{"compound": "In3Ga3NPSb4", "space_group": "Pmm2, No. 25", "method": "SOGGA", "remark": "doubtful: the cell and its end members may not have kept one structure", "energy of mixing from In6NPSb4 and Ga6NPSb4 in the Pmm2 structure [meV/atom]": 30.11}